First-principles data

At the DFT-r2SCAN level, MgCd4Se3Te2 in #160 shows a unit-cell parameter a of 4.435 Å, a c-axis lattice parameter of 54.35 Å, a ρ of 5.198 g/cm3 and an average distance from each atom to its closest neighbor of 2.685 Å.
According to PBEsol+DMFT, Ba2TcH7 in #8 has a maximum long-time d-shell magnetic moment in the paramagnetic phase of 0.049 μB and a largest instantaneous d-electron local moment of 1.437 μB.
At the PET-MAD-S 1.6+D3(BJ) (machine-learned potential) level, InGaSTe in #164 ((0001) plane strained biaxially by -1.5%, remaining dimensions unchanged) shows a lowest zone-centre optic mode frequency (negative when imaginary) of 22.10 1/cm.
At the evGW0@r²SCAN level, orthorhombic Bi2S3 ((100) plane strained biaxially by +1.5%, remaining dimensions unchanged) shows a calculated band gap of 2.0 eV. In experiments on unstrained Bi2S3 (Pnma), the band gap is 1.3 eV (298 K).
According to DFT-r2SCAN, LaCO3F in #189 has a lowest zone-centre optic mode frequency (negative when imaginary) of 53.82 1/cm, a mean electronic dielectric constant ε_∞ of 3.105, a zero-frequency electronic refractive index (directional average) of 1.762 and a Δn (n_e − n_o) of 0.123.
According to PET-OMAD-S (machine-learned potential), W3MoSi8 in P4/mmm has an elastic tensor component C44 of 165.8 GPa, a Poisson's ratio (Voigt–Reuss–Hill average) of 0.188, a polycrystalline P-wave velocity of 6.917 km s⁻¹, a polycrystalline transverse sound velocity of 4.287 km s⁻¹ and a θ_D^el of 593.2 K.
At the DFT-HSE06 level, SrIn2O4 in Ama2 shows a calculated min. direct gap of 2.827 eV. Experimentally, SrIn2O4 (tunnel structure, Pnma) has a band gap of 3.6 eV.
According to DFT-r2SCAN, Al5As2Sb3 in #119 ((001) in-plane biaxial strain of +2%) has an E_strain of 6.328 meV atom⁻¹ and an average of the two in-plane principal stresses (tension taken as positive) of 1.853 GPa.
According to DFT-PBEsol, WRuAg2 in #63 has a lowest zone-centre optic mode frequency (negative when imaginary) of -60.02 1/cm.
According to HISS, Mg2AgGaTe4 in #121 (+1.5% [001] uniaxial strain) has a calculated band gap of 2.6 eV.
At the DFT-PBEsol level, Hf2N2S in P-3m1 (at 2 GPa) shows a calculated band gap of 0.8 eV.
At the DFT-r2SCAN level, CaCd2In in Fm-3m shows a ρ of 6.541 g/cm3, an average distance from each atom to its closest neighbor of 3.152 Å, a unit-cell parameter a of 7.279 Å and a mean Cd-site bond distance (CN = 8) of 3.152 Å.
At the PET-OMAD-S (machine-learned potential) level, NbGe2 in #70 shows a bulk modulus K of 144 GPa.
According to DFT (LDA), K3RbBeP2 in #160 has a conduction-band effective mass of 0.29 m_0.
At the DFT-HSE06 level, BaAg2GaGe in I4mm (remark: without LO-TO splitting) shows an ω_max(Γ) of 183 1/cm.
According to r²SCAN+D3(BJ), ZnAlInTiO6 in #146 has an ε(0) of 19.
According to PBEsol+D3(BJ), AlN has a calculated band gap of 4.2 eV. Measurements on AlN (P63mc) find a band gap of 6.2 eV (wurtzite, 300 K, direct).
At the DFT-HSE06 level, Ca4OS3 in Pmn21 (+3.6% shear strain between [100] and [010]) shows a calculated min. direct gap of 3.896 eV, an E_strain of 0.448 meV atom⁻¹ and a shear component of the stress tensor of 0.158 GPa.
At the DFT-r2SCAN level, GeSc2STe3 in #160 (remark: doubtful: it includes the strain energy of another functional's geometry) shows a ΔE_f of -1.2 eV/atom.
According to DFT (LDA), CdGeN2 in #122 has an atomic volume of 13 A^3/atom.
At the rev-vdW-DF2 level, CaPtAu2 in #123 shows a density of electronic states g(E) within roughly 0.2 eV on either side of the Fermi level of 0.170 states/eV per atom and an average electron speed at the Fermi level of 8.375 10⁵ m/s.
At the PBE0 level, Al4PAs2Sb in #160 (+3% [0001] uniaxial strain) shows a calculated min. direct gap of 1.911 eV.
At the DFT-HSE06 level, Zn5Pb in #155 (lattice fixed to that of Ni5Pb) shows a density of electronic states g(E) within roughly 0.2 eV on either side of the Fermi level of 0.277 states/eV per atom.
At the DFT-HSE06 level, AlIn3N2PAs in #1 (-3% [001] uniaxial strain) shows a lowest zone-centre optic mode frequency (negative when imaginary) of 82.96 1/cm.